Simulation summary

compound & system & functional & Hirshfeld charge on the Cu in the first product [e] & H-H distance (new bond in the second product) [Å] & H-H Mayer bond order (new bond in the second product) \\
\hline
gas-phase abstraction Cu(iPr-amd) + H → Cu(CH3CH(CH3)NC(CH2)NCH(CH3)CH3) + H2 & iPr-amd: N,N'-diisopropylacetamidinate & ωB97X-D3(BJ) & 0.37 & 0.76 & 1.00 \\